First-principles data

Q: What does r2SCAN give for PtLi (Fd-3m, cubic)?
A: The max. atomic moment is 0.07 Bohr magnetons, the magnetisation μ0M is 0.03 T and the magnitude of the spin polarization at the Fermi level is 14 %.

Q: What does r2SCAN give for EuTlS2 (R-3m, rhombohedral)?
A: The max. atomic moment is 6.38 Bohr magnetons, the magnetisation μ0M is 0.00 T, the magnitude of the spin polarization at the Fermi level is 0.0 % and the E(lowest non-FM order) − E(FM) is -10 meV per magnetic atom.